Simulation summary

formula; space group; system; functional; specific Sharvin conductance, (001) plane [×10¹⁵ S/m²]; specific Sharvin conductance, (100) plane [×10¹⁵ S/m²]; specific Sharvin conductance, (010) plane [×10¹⁵ S/m²]; specific Sharvin conductance, (110) plane [×10¹⁵ S/m²]; specific Sharvin conductance, (101) plane [×10¹⁵ S/m²]; specific Sharvin conductance, (011) plane [×10¹⁵ S/m²]
LiRh3; Imm2; r2SCAN structure, axes a < c < b; GGA-PBEsol; 1.01; 1.38; 0.817; 1.36; 1.30; 1.01